Computed values

- diamond cubic silicon [Fd3̄m, No. 227], pair made of zinc on a lattice site and a fluorine interstitial, in its lowest form at each charge: HSE06 (remark: the spin is unsure; it may have changed its form; a charge isn't stable at this strain) E_f(ε) − E_f(0) for charge state q = +1 with EF at the VBM, biaxial strain ε = -2% in the (001) plane, most favorable orientation 280 meV, E_f(ε) − E_f(0) for charge state q = +1 with EF at the VBM, biaxial strain ε = +2% in the (001) plane, most favorable orientation -138 meV
- 3C-silicon carbide, silicon-site vanadium, in its lowest form at each charge: HSE06 (remark: a charge isn't stable at this strain; not checked against measurements) E_f(ε) − E_f(0) for charge state q = -1 with EF at the VBM, biaxial strain ε = -2% in the (001) plane, most favorable orientation 136 meV
- germanium-I, osmium on a lattice site, in its lowest form at each charge: HSE06 E_f(ε) − E_f(0) for charge state q = -1 with EF at the VBM, biaxial strain ε = -2% in the (001) plane, most favorable orientation -211 meV